{"formula": "Bi2AsS", "sg": "R-3m", "case": "(11-20)-oriented surface, 6.0 Å thin film", "xc": "r2SCAN", "mean distance to the nearest neighbour [Å]": 2.731, "distance between the film's outermost nuclei [Å]": 4.252, "shortest distance between two atoms [Å]": 2.674}
{"formula": "TaSi", "sg": "P213", "case": "(001) surface, 5.0 Å film", "xc": "r2SCAN", "work function [eV]": 3.93}
{"formula": "Sn2Mo2S7Te", "sg": "Cm", "case": "Se_S center (site 4 of 5), 1-in-28 replacement", "xc": "r²SCAN-L", "remark": "doubtful: it includes the strain energy of another functional's geometry", "substitution energy [eV]": 0.29}
{"formula": "Pb4SSeTe2", "sg": "P2/m", "case": "neutral Pb vacancy (next to 2 S, 1 Se and 3 Te), 32-atom cell, from the pure elements", "xc": "HSE06", "remark": "doubtful: it includes the strain energy of another functional's geometry", "formation energy [eV]": 2.57}
{"formula": "SrPd2Sb", "sg": "Pnma", "xc": "r2SCAN", "formation energy [eV/atom]": -0.85}
{"formula": "Mn2Co", "sg": "I4_1/amd", "case": "(001)-oriented surface, 5.2 Å thin film", "xc": "PBEsol", "remark": "not the ground state; doubtful", "mean distance to the nearest neighbour [Å]": 2.425, "distance between the film's outermost nuclei [Å]": 3.458, "shortest distance between two atoms [Å]": 2.414}
{"formula": "NiZnAl4", "sg": "I4_1/amd", "xc": "SevenNet-l3i5 (machine-learned potential)", "bulk modulus [GPa]": 90}
{"formula": "CrSeI", "sg": "P2_1/m", "xc": "HSE06", "calculated band gap [eV]": 1.40}
{"formula": "Ca5ZnO6", "sg": "C2/m", "case": "Hg_Zn center, 1-in-4 replacement", "xc": "SOGGA", "remark": "doubtful: it includes the strain energy of another functional's geometry", "substitution energy [eV]": 1.60}
{"formula": "YMoN3", "sg": "Pmc21", "case": "(010) surface, 11.8 Å film", "xc": "GW (G0W0 from PBEsol)", "calculated smallest direct gap [eV]": 2.636}
{"formula": "AuIn2", "sg": "Fm-3m", "case": "Ag_In center, 1-in-16 replacement", "xc": "LDA", "density of states within about 0.4 eV of the Fermi level [states/eV per atom]": 0.352}
{"formula": "CsHSe", "sg": "P-1", "case": "H_i^{0} center, simulation box of 36 atoms", "xc": "PBEsol", "net spin moment of the cell [μB]": 1, "largest spin moment on one atom [μB]": 0.249}